DFT results

IrCoMnSi (I-4m2) by r2SCAN → density 11.09 g/cm³, energy above competing phases 237 meV/atom, cohesive energy 5.27 eV/atom, states at Fermi level 0.48 per eV per atom